First-principles data

Crystal & System & Functional & Remark & Result \\
\hline
bare monoclinic HfO2(001) & ordered monolayer of the thiol C18H38S (R-SH → RS* + H*, R = octadecyl, H* on a surface anion) & optB88-vdW on rev-vdW-DF2 geometries & this kind of calculation missed its lab check; at one density or more, includes a rearrangement of the surface & surface coverage giving the lowest energy per molecule, out of 2.53 and 3.79 3.79 molecules/nm² \\
clean Si(001)-2×1 & reaction SiH2Cl2(g) → SiHCl2* + H* (dissociative adsorption; SiHCl2 goes to the Ge atom and H to the Si atom) at the two atoms of one dimer (bare Si and bare Ge), 2.36 nm² cell & transition-state theory on HSE06-D3(BJ)//r2SCAN+rVV10 & r2SCAN+rVV10 missed its lab check on barriers & log10 of the rate coefficient in s⁻¹ for crossing the barrier out of the adsorbed state at 800 °C 10.0; log10 of the rate coefficient in s⁻¹ for crossing the barrier out of the adsorbed state at 1000 °C 10.2 \\